Simulation summary

IrMoV6 (Amm2) / r2SCAN meta-GGA / mean Bader basin volume (V) 11.3 Å³ / mean Bader basin volume (Mo) 17.8 Å³ / mean Bader basin volume (Ir) 22.1 Å³
Ni5Ga4Al (P4/mmm) / r2SCAN meta-GGA / mean Bader basin volume (Ni) 13.1 Å³ / mean Bader basin volume (Ga) 11.9 Å³ / mean Bader basin volume (Al) 5.7 Å³
Sn3AuTe4 (R3m) / r²SCAN+rVV10 / mean Bader basin volume (Au) 28.3 Å³ / mean Bader basin volume (Sn) 25.3 Å³ / mean Bader basin volume (Te) 35.9 Å³
Pd4Sc2LuSi4 (Immm) / r2SCAN meta-GGA / mean Bader basin volume (Lu) 15.0 Å³ / mean Bader basin volume (Sc) 10.5 Å³ / mean Bader basin volume (Pd) 19.1 Å³ / mean Bader basin volume (Si) 16.8 Å³